DFT results

Formula  Space group  System  Theory  Remark  Ionization potential [eV]  observed
In2Sb4Se4Te5  Cm  sheet, 2 layers  optB86b-vdW  -  5.23  -
MgTe  -  (010)-oriented film, slab thickness of about 14 Å  HSE06  -  6.33  -
Bi2SSe2  -  two-dimensional (2D) nanosheet  LDA  doubtful  6.51  -
laurionite-type SrHOI  -  (010) surface plane, d_slab = 10.5 Å  r²SCAN  -  5.41  -
Ti2N2O  Cmc21, orthorhombic  (010) surface plane, d_slab = 6.0 Å  LDA  -  5.19  -
SnGeO4  Pmmm  (001) surface, 9.8 Å film  BEEF-vdW  -  7.00  -
AlB2N3  -  O_N center in a sheet, O doping level: 16.7%  GGA-PBEsol  doubtful  3.88  -
AuCuSeS3  P21/m  (001) surface, 15.3 Å film  HSE03+SOC  -  5.52  -
CoC4N2H8O4  C2/m, monoclinic  two-dimensional (2D) nanosheet, 1L nanosheet  HISS  -  7.17  -
Tl2MnSiSe4  I-42m, tetragonal  (100) surface plane, d_slab = 7.9 Å  HSE06  not the ground state  6.10  -
MoSSe  Pmmn, orthorhombic  two-dimensional (2D) nanosheet, 2L  LDA  -  5.63  -
GaVO4  Cmcm, orthorhombic  (110) surface plane, d_slab = 9.2 Å  r²SCAN  -  4.39  -
ScClI2  C2/m, monoclinic  two-dimensional (2D) nanosheet, 2L  r²SCAN+D3(BJ)  -  6.61  -
cubic CaZrF6  -  (001) surface plane, d_slab = 12.8 Å  r²SCAN+D3(BJ)  -  9.85  -
Na2US3  C2/m  (010) surface, 17.8 Å film  r²SCAN  -  4.01  -
NiAs-type BaO  P63/mmc  (10-10) surface, 13.0 Å film  r²SCAN  -  1.83  BaO (Fm-3m): ionisation energy = 5 eV (photoemission threshold)
Lu2O2Se  P63/mmc, hexagonal  (11-20) surface plane, d_slab = 3.7 Å  r²SCAN  -  6.05  -
Sn6S2SeTe3  C2/m  (010) surface, 12.9 Å film  HISS  -  4.84  -
CsHg2GaSe4  I222, orthorhombic  (010) surface plane, d_slab = 12.4 Å  LDA  -  5.49  -
PtTeSe4  C2/m  sheet, 1 layer  HSE06+D3(BJ)  -  5.60  -
ordered In0.5Ga0.5N  -  (100)-oriented film, ~8 Å thick ({11-20} of the parent hexagonal lattice), outermost In replaced by Y  r²SCAN  -  3.98  -
Al2PSb  R3m  (11-20) surface, 8.2 Å film  BEEF-vdW  -  5.35  -
SrAlSiH  -  (11-20)-oriented film, ca. 8 Å thick, outermost hydrogen exchanged for fluorine  rev-vdW-DF2  -  4.31  -
SrO3  Aea2, orthorhombic  (100) surface plane, d_slab = 17.6 Å  LDA  -  4.30  -
Bi3SbS6  -  (110)-oriented film, ≈8-Å-thick layer with the outermost S substituted by Te, indices in the ordered crystal's lattice basis  HSEsol  -  5.35  -
orthorhombic LaYO3  -  (100) surface plane, d_slab = 12.1 Å  HSE06  -  6.04  -
LiCNS  Pnma, orthorhombic  (010) surface plane, d_slab = 9.1 Å  N12-SX  -  6.76  -
Sn4OF6  P212121, orthorhombic  (010) surface plane, d_slab = 10.7 Å  TASK  -  6.04  -
NaAg2Cl3  I4/mmm, tetragonal  (110) surface plane, d_slab = 11.0 Å  HSE06  -  6.45  -
RbTlS  P3m1, trigonal  (11-20) surface plane, d_slab = 10.7 Å  TASK  -  3.68  -
Pb2SnSeTe2  P3m1, trigonal  (11-20) surface plane, d_slab = 11.1 Å  MS0  -  4.67  -
HfSeH2  R-3m, rhombohedral  two-dimensional (2D) nanosheet, 1L nanosheet  r²SCAN+D3(BJ)  -  5.83  -